HSE06@PBE run on beta-GaAlO3, (001) face, d_slab = 5.6 Å finished: CBM depth below vacuum = 5.07 eV
PBEsol run on ordered Ga0.5Al0.5P (P3m1, #156), Se dopant on a P site (next to 3 Al and 1 Ga), 12.5% Se-doped finished: unit-cell parameter a = 3.876 angstrom, c-axis lattice parameter = 6.359 angstrom, average of the 4 shortest interatomic distances from the doping site = 2.527 angstrom, relative change in mean atomic volume = 1.878 %
HSE06@PBE run on ordered Sn0.5Ge0.5O2 (C2, #5) finished: calculated E_gap = 4.15 eV
HSE06@PBE run on AuHO2 (Pmn2_1, #31), nanosheet, 3 layers thick (remark: doubtful) finished: CBM depth below vacuum = 5.02 eV
HSE06 run on LiP5 (Pna2_1, #33), (100) face, d_slab = 10.5 Å finished: ionization potential (IP) = 4.84 eV
r2SCAN run on tiemannite (HgSe), (110) face, d_slab = 8.7 Å finished: calculated direct band gap = 0.831 eV [experimental value: bulk HgSe (F-43m): band gap 0.0 eV (zero-gap material)]
MACE-MPA-0 (machine-learned potential) run on Na2La2Sb2O (Imm2, #44) finished: cell volume per atom = 27.5 Å3/atom
revTPSS run on In3GaSe3S, nanosheet (remark: doubtful) finished: CBM depth below vacuum = 4.42 eV
HSE06@PBE run on Ge5Si (P3m1, #156), (11-20) face, d_slab = 8.1 Å, hydrogen termination finished: calculated E_gap = 1.64 eV
r²SCAN0 run on Y2GeI2 (R-3m, #166), nanosheet, 3 layers thick finished: ionization potential (IP) = 5.23 eV
MACE-MPA-0+D3(BJ) (machine-learned potential) run on ordered In0.5Ga0.5Se (P-3m1, #164), Zn dopant on a Ga site, biaxial ε_∥ = -1.2% on (0001), doping level 1/8 finished: energy of substitution = 0.59 eV
r2SCAN run on C15 Au2Na finished: DOS within ~0.4 eV of E_F = 0.252 states/eV per atom